## In3Al3P3Sb2As [Amm2]
r2SCAN meta-GGA results
formation energy: -0.4 eV/atom

## GaBAs2 [P-4m2]
PET-OMAD-S (machine-learned potential) results
formation energy: 0.0 eV/atom

## Pb3Zn3SSe5 [P3m1]
DFT (PBEsol) results
formation energy: -0.5 eV/atom

## PdCuNiSn [Pmm2]
PET-OMat-S (machine-learned potential) results
formation energy: -0.2 eV/atom